| crystal | symmetry | method | 3p-projected electron count per P site in the occupied bands | occupied P 3p band center relative to the valence band maximum [eV] | 4p-projected electron count per Br site in the occupied bands | occupied Br 4p band center relative to the valence band maximum [eV] |
|---|---|---|---|---|---|---|
| Sr8P5Br | No. 82 | r²SCAN+rVV10 | 5.0 | -1.02 | 5.7 | -5.19 |